Computed values

| crystal | space group | functional | second-order elastic constant C$_{44}$ [GPa] | highest zone-center phonon frequency of the computed cell [cm-1] | Voigt-Reuss-Hill Poisson ratio ν$_{VRH}$ | longitudinal sound speed in the polycrystalline material [km/s] | S-wave velocity of the polycrystalline material [km/s] | Debye characteristic temperature from elastic data [K] |
|---|---|---|---|---|---|---|---|---|
| AuCu$_4$Mg$_4$ | I4/mmm | SevenNet-l3i5 (machine-learned potential) | 39.50 | 357.8 | 0.371 | 4.101 | 1.855 | 248.3 |